Nb₃MgO₈ [Cm] | r2SCAN | elastic stiffness constant C11 147 GPa | elastic stiffness constant C12 139 GPa | elastic stiffness constant C13 82.1 GPa | elastic stiffness constant C22 343 GPa | elastic stiffness constant C23 87.9 GPa | elastic stiffness constant C33 282 GPa
NbON [P1] | r2SCAN | elastic stiffness constant C24 -1.5 GPa | elastic stiffness constant C25 -2.8 GPa | elastic stiffness constant C26 25.8 GPa | elastic stiffness constant C34 -5.1 GPa | elastic stiffness constant C35 -2.2 GPa | elastic stiffness constant C36 4.5 GPa